Simulation summary

## AgCd2AlS4 (space group I-42m), start: r²SCAN
G0W0's levels and their symmetry (from r²SCAN, with HSE06's spin-orbit coupling) results
G0W0 class margin: 2.77 eV
signed inversion gap at the G0W0 level (negative when bands are inverted): 2.77 eV

## Bi4SeS2 (space group R-3m)
G0W0 from HSE06 with spin-orbit coupling results
G0W0 class margin: 0.25 eV

## ThRhSb (space group F-43m), start: r²SCAN
G0W0's levels and their symmetry (from r²SCAN, with HSE06's spin-orbit coupling) results
G0W0 class margin: 1.50 eV
signed inversion gap at the G0W0 level (negative when bands are inverted): 1.50 eV

## tetragonal Ga4SnSb2Se (space group I-42m), start: r²SCAN
G0W0's levels and their symmetry (from r²SCAN, with HSE06's spin-orbit coupling) results
G0W0 class margin: 0.48 eV
signed inversion gap at the G0W0 level (negative when bands are inverted): 0.48 eV

## WC-type ZrSe
G0W0 from HSE06 with spin-orbit coupling results
G0W0 class margin: 0.16 eV

## half-Heusler ZrCoBi, start: r²SCAN
G0W0's levels and their symmetry (from r²SCAN, with HSE06's spin-orbit coupling) results
G0W0 class margin: 1.47 eV
signed inversion gap at the G0W0 level (negative when bands are inverted): 1.47 eV